Compound, System, Functional, Remark, Isotropic ²⁷Al HFCC [MHz], Axial part b of the aluminum-27 hyperfine interaction (A∥ = A_iso + 2b) [MHz]
theta-alumina, "N_{O}-H_{i} pair, charge -1, spin 1/2, on the O site with 3 Al at a mean 1.83 Å, about Cs symmetry, nucleus: Al with 4 O at 1.78 to 1.84 Å, 2.18 Å from the atom with the most spin, mean of 2 alike", DD-PBE0 on HSE06 geometries, this charge is never the stable one; the isotropic part lacks core polarization, 247, 19.8